Calculations on the (001) surface plane of tetragonal Ru2VIn [#123] with DFT-r2SCAN yield a r²SCAN adsorption energy of H2O of -0.29 eV, a r²SCAN adsorption energy of NH3 of -0.36 eV and an adsorption energy of H2O relative to that of NH3 at the r²SCAN level of 0.076 eV.
With DFT-r2SCAN, we obtain for the (011) surface plane of orthorhombic InVO4 a r²SCAN adsorption energy of H2O of -1.24 eV.
Calculations on orthorhombic TaRh2 [#62] with DFT-r2SCAN yield a r²SCAN adsorption energy of H2O of -1.13 eV, a r²SCAN adsorption energy of NH3 of -1.56 eV and an adsorption energy of H2O relative to that of NH3 at the r²SCAN level of 0.427 eV.
Calculations on the (10-14) surface plane of β-MoB2 with DFT-r2SCAN yield a r²SCAN adsorption energy of H2O of -0.65 eV, a r²SCAN adsorption energy of NH3 of -0.99 eV and an adsorption energy of H2O relative to that of NH3 at the r²SCAN level of 0.345 eV.
With DFT-r2SCAN, we obtain for the (0001) surface plane of hexagonal LaMgCu2 [#194] a r²SCAN adsorption energy of H2O of -0.65 eV, a r²SCAN adsorption energy of NH3 of -0.74 eV and an adsorption energy of H2O relative to that of NH3 at the r²SCAN level of 0.094 eV.
Calculations on the (0001) surface plane of hexagonal WRu3 [#194] with DFT-r2SCAN yield a r²SCAN adsorption energy of H2O of -0.59 eV.
Calculations on the (111) surface plane of cubic ScCu4Sn [#216] with DFT-r2SCAN yield a r²SCAN adsorption energy of H2O of -0.58 eV, a r²SCAN adsorption energy of NH3 of -0.85 eV and an adsorption energy of H2O relative to that of NH3 at the r²SCAN level of 0.271 eV.
Calculations on the (10-12) surface plane of hexagonal Ni2ZrGe [#194] with DFT-r2SCAN yield a r²SCAN adsorption energy of H2O of -1.13 eV, a r²SCAN adsorption energy of NH3 of -1.30 eV and an adsorption energy of H2O relative to that of NH3 at the r²SCAN level of 0.167 eV.
Calculations on the (110) surface plane of tetragonal FeCo2Ga3 [#123] with DFT-r2SCAN yield a r²SCAN adsorption energy of H2O of -0.52 eV, a r²SCAN adsorption energy of NH3 of -0.90 eV and an adsorption energy of H2O relative to that of NH3 at the r²SCAN level of 0.381 eV.
Calculations on the (10-11) surface plane of hexagonal MoSn2 [#180] with DFT-r2SCAN yield a r²SCAN adsorption energy of H2O of -0.54 eV, a r²SCAN adsorption energy of NH3 of -0.93 eV and an adsorption energy of H2O relative to that of NH3 at the r²SCAN level of 0.392 eV.
With DFT-r2SCAN, we obtain for the (010) surface plane of orthorhombic Gd2Ni2In [#65] a r²SCAN adsorption energy of H2O of -0.74 eV, a r²SCAN adsorption energy of NH3 of -0.78 eV and an adsorption energy of H2O relative to that of NH3 at the r²SCAN level of 0.039 eV.
Calculations on the (21-31) surface of Pr3BiO6 [R-3] with DFT-r2SCAN yield a r²SCAN adsorption energy of H2O of -1.16 eV.
Calculations on the (100) surface plane of orthorhombic WRh [#51] (slab: large) with DFT-r2SCAN yield a r²SCAN adsorption energy of H2O of -0.70 eV, a r²SCAN adsorption energy of NH3 of -1.11 eV and an adsorption energy of H2O relative to that of NH3 at the r²SCAN level of 0.41 eV.
With DFT-r2SCAN, we obtain for the (110) surface plane of cubic CsAg [#221] (slab: large) a r²SCAN adsorption energy of H2O of -0.56 eV, a r²SCAN adsorption energy of NH3 of -0.37 eV and an adsorption energy of H2O relative to that of NH3 at the r²SCAN level of -0.195 eV.
Calculations on the (104) surface plane of tetragonal Pt4Cu3Ge [#123] (slab: large) with DFT-r2SCAN yield a r²SCAN adsorption energy of H2O of -0.42 eV, a r²SCAN adsorption energy of NH3 of -0.97 eV and an adsorption energy of H2O relative to that of NH3 at the r²SCAN level of 0.548 eV.
Calculations on the (100) surface plane of orthorhombic Ca6PtAg5 [#65] with DFT-r2SCAN yield a r²SCAN adsorption energy of H2O of -0.83 eV, a r²SCAN adsorption energy of NH3 of -0.80 eV and an adsorption energy of H2O relative to that of NH3 at the r²SCAN level of -0.030 eV.